{"formula": "C diffusion along the (21-31) twin boundary in hcp Ru", "xc": "r2SCAN meta-GGA", "remark": "this method missed its lab check", "diffusion activation energy along [-12-1-3], including any defect formation [eV]": 0.42, "activation energy including any defect formation (in the plane, perpendicular to [-12-1-3]) [eV]": 1.31, "change in diffusion activation energy from bulk to boundary (direction of lowest activation energy) [eV]": -1.04, "Ea,gb(min) − Ea,bulk + ΔE_seg [eV]": -2.48}